Computed values

Crystal	Functional	Remark	Result
Ba(110) on Sr-terminated orthorhombic perovskite-type SrZrO3(101)	r2SCAN+rVV10	this method failed a lab check: a work of adhesion's change between two substrates	work of separation 0.900 J/m²; work of adhesion (at most twice the metal's surface energy) 0.798 J/m²; contact angle 0 degrees
film of YOF(0001) (R-3m) on SrTiO3(100) (Pm-3m)	r2SCAN+rVV10	-	work of separation 0.576 J/m²; shortest distance across 2.08 Å; interface dipole -0.170 eV
film of TiSi2(001) (Cmcm) on BaAl2Te4(100) (P4/nbm)	r2SCAN+rVV10	this method failed a lab check: work of separation	work of separation 0.398 J/m²
film of TiAl(110) (P4/mmm) on BeSe(110) (F-43m)	r2SCAN+rVV10	this method failed a lab check: work of separation	work of separation 0.904 J/m²